## Al2Sr2O5 (space group No. 46), point defect O(i)
r2SCAN with HSE06 band edges results
remark: further charges may be stable
number of unpaired spins in charge state -1: 1
number of unpaired spins in charge state -2: 0.00